## SrCN2 (Pnnm)
r2SCAN+rVV10 results
lowest optical phonon frequency at Γ: 38 cm-1
highest Γ-point phonon frequency including LO–TO splitting: 2174 cm-1